Computed values

the gas-phase dissociation LaCp2Br⁺ → LaCpBr + Cp⁺
functional: ωB97M-V//ωB97X-D3(BJ)
remark: not checked against measurements
dissociation energy at 0 K: 4.76 eV

gaseous Hf(N(CH3)2)4, 10 Pa in N<sub>2</sub> carrier gas at 100 Pa
functional: unimolecular rate theory on r2SCAN-D4//PBE0-D3(BJ)
remark: the same calculation in ωB97M-V missed its lab check on main-group rates
log10 of the total one-step unimolecular decomposition rate in s⁻¹ (400 °C): -0.6